Computed values

layered perovskite potassium tetrafluorozincate; HSE06; computed band gap Eg: 6.8 eV
BaLaCuFeO5 (space group Pmmm, orthorhombic); r2SCAN+U; atomic volume: 13 Å³ per atom